Computed values

TiB2 in P6/mmm, no. 191, interstitial F (F_{i}) diffusion, at the highest saddle for diffusion within the (001) plane, F next to 2 B and 2 Ti; DFT (r2SCAN); shortest F-B interatomic distance 1.69 Å; shortest F-Ti interatomic distance 1.90 Å; distance from F to the nearest ideal B lattice site 1.39 Å; jump length λ of the fluorine atom 1.75 Å